L12 TiPt$_3$ (1 1 0), top layer a half-occupied layer of TiPt, then 2 Pt by DFT (r2SCAN) → half the trace of the surface stress tensor (tensile positive) 3.4 N/m
Mo2 O16 P4 Sr1 (1 0 0) in P2$_1$/c, No. 14, top layer O, then a half-occupied layer of O, O, Mo and P, from the bulk band edges by r2SCAN+U → conduction band minimum below the vacuum level 5.9 eV